[optB88-vdW//rev-vdW-DF2] CH3C adlayer on the Sc/Si-terminated ScSi(010) surface (c < a < b), surface cell area 1.16 nm² (remark: not checked against measurements): mean formation energy per adsorbate (6.0 per nm², against CH4(g) and H2(g)) = 1.91 eV, mean formation energy per adsorbate (6.9 per nm², against CH4(g) and H2(g)) = 1.96 eV, mean formation energy per adsorbate (7.7 per nm², against CH4(g) and H2(g)) = 2.05 eV, mean formation energy per adsorbate (8.6 per nm², against CH4(g) and H2(g)) = 2.15 eV
[r2SCAN+rVV10//rev-vdW-DF2] adlayer of TiCp on Si-terminated C49-TiSi2(021) (axes a < c < b), surface cell area 1.36 nm² (remark: not checked against measurements; may be too high, as it was run without spin): mean formation energy per adsorbate (0.7 per nm², against Ti(s), CH4(g) and H2(g)) = 3.34 eV, mean formation energy per adsorbate (1.5 per nm², against Ti(s), CH4(g) and H2(g)) = 3.38 eV, mean formation energy per adsorbate (2.2 per nm², against Ti(s), CH4(g) and H2(g)) = 3.57 eV
[optB88-vdW//rev-vdW-DF2] atomic H adlayer on Al-terminated Al3Ti(110), surface cell area 1.4 nm² (remark: not checked against measurements): mean formation energy per adsorbate (0.7 per nm², against H2(g)) = -0.14 eV, mean formation energy per adsorbate (4.3 per nm², against H2(g)) = -0.12 eV, mean formation energy per adsorbate (6.4 per nm², against H2(g)) = -0.12 eV, mean formation energy per adsorbate (8.6 per nm², against H2(g)) = -0.12 eV, mean formation energy per adsorbate (10.7 per nm², against H2(g)) = -0.11 eV, mean formation energy per adsorbate (12.9 per nm², against H2(g)) = -0.11 eV
[rev-vdW-DF2] atomic carbon overlayer on the Ni/Si-terminated (010) surface of NiSi (b < a < c setting), surface cell area 1.16 nm² (remark: not checked against measurements; the surface itself rearranges; at best metastable in rev-vdW-DF2): mean formation energy per adsorbate (12.1 per nm², against CH4(g) and H2(g)) = 2.54 eV, mean formation energy per adsorbate (13.9 per nm², against CH4(g) and H2(g)) = 2.69 eV